DFT results

The (111) surface of Ta5Mo in P4/mmm was studied in r2SCAN+rVV10, where its surface formation energy equals 3.17 J m-2.
Within r²SCAN, A15 Mo3Ir is found to have a ΔE for the lowest-energy site swap of two unlike atoms of 0.47 eV.